Simulation summary

Crystal	Space group	System	Functional	Remark	Result
Ca₆SnSiNF	F4̄3m, no. 216	-	DFT (PBEsol)	-	volume 22 Å³/atom
MnLa₂C₂	I4/mmm, no. 139	-	MACE-MPA-0 (machine-learned potential)	-	bulk modulus B 76 GPa
Lu₂MoWN₆	R3, no. 146	-	r2SCAN meta-GGA	-	median photon energy of the optical transitions 3.935 eV
PtZn	Pmmn, no. 59	-	PET-OMAD-S (machine-learned potential)	-	Hill-averaged shear modulus GH 55.86 GPa; E_VRH 151.9 GPa; VRH Poisson's ratio 0.359; longitudinal wave velocity of the polycrystalline aggregate 4.099 km s⁻¹; S-wave velocity of the polycrystalline material 1.921 km s⁻¹; ΘD (elastic) 265.3 K
MoGe	Pnma, no. 62	-	AM05	-	N(E) within ~0.2 eV of EF 0.319 states/eV per atom
A15 V₃Sn	Pm3̄n, no. 223	-3.6% uniaxial deformation along [111]	DFT (PBEsol)	-	N(E) within ~0.2 eV of EF 1.385 states/eV per atom; strain energy per atom 1.484 meV atom⁻¹; uniaxial tensile stress (negative in compression) -2.274 GPa
Rb₂TiWN₄	I4̄, no. 82	-	HISS+SOC	-	volume 18 Å³/atom
C₄H₄I₂ZnN₂	C2/c, no. 15	-	rVV10	without LO-TO splitting	highest-frequency Γ mode without LO–TO splitting 3133 cm⁻¹
Ag₂MgSiO₄	I4̄, no. 82	external pressure of 2 GPa	HSE06 hybrid DFT	doubtful	directionally averaged hole effective mass (harmonic mean) 2.158 m0
FeRuPt4Ni4	P4mm	-	PET-OMat-S (machine-learned potential)	-	Hill-averaged shear modulus GH 87.26 GPa; E_VRH 230.7 GPa; C11 346.8 GPa; C12 140.2 GPa; C13 179.3 GPa; C33 257.9 GPa
Li₂Sn₃PbTe₆	C2/m, no. 12	in the Li₂Sn₃GeTe₆ lattice	TASK	-	N(E) within ~0.4 eV of EF 0.310 states/eV per atom
In2Al2NAs3	Pmm2	-	r2SCAN meta-GGA	-	lattice parameter along the a axis 4.002 Å; cell parameter along the b axis 7.909 Å; lattice parameter c 5.473 Å; mass density 5.007 g cm⁻³; mean nearest-neighbour distance 2.256 Å; shortest Al nearest-neighbour distance 1.903 Å